MACE-MPA-0 (machine-learned potential) gives CaMg2Sb2O8 (P-3) (remark: without LO-TO splitting) an ω_max(Γ) of 897 1/cm.

MS-B86bl gives Cu₂Zn₃ (R3̄m, no. 166) (at the lattice parameters of Pd₂Zn₃) a near-Fermi-level density of states (DOS, window half-width ≈ 0.2 eV) of 0.233 states/eV per atom.

r²SCAN+D3(BJ) gives BrHILa (R3m, no. 160) (at the lattice parameters of LaFBrI) a theoretical smallest valence-to-conduction band gap at the same k-point of 3.692 eV.

r²SCAN+rVV10 gives Co₂P₂SSe (P2₁, no. 4) a theoretical energy gap of 1.23 eV.